Computed values

When PtPdY₂As₂ (Pmc2₁) is calculated with MACE-MPA-0 (machine-learned potential), the cell volume per atom is 20 Å3/atom.
We ran DFT-PBEsol on TiPd5Cu2 (I4/mmm) and found that its cell volume per atom is 14 Å3/atom.
When Ni₃Rh₃IrMo (P-4m2) is calculated with MACE-MPA-0 (machine-learned potential), the cell volume per atom is 13 Å3/atom.
We ran DFT-r2SCAN on Fe₄Mn (R-3m) (remark: doubtful) and found that its cell volume per atom is 12 Å3/atom.
When YSc2In2N5 (C2/m) is calculated with SevenNet-0 (machine-learned potential), the cell volume per atom is 13 Å3/atom.
We ran r2SCAN+D3(BJ) on ordered Sn₀.₅Ge₀.₅SSe (C2/m) and found that its cell volume per atom is 23 Å3/atom.
When GaZr₄PN₂ (P-6m2) is calculated with PET-OMat-S (machine-learned potential), the cell volume per atom is 16 Å3/atom.
When Al2SbP (I-42d) is calculated with DFT-PBEsol, the cell volume per atom is 26 Å3/atom.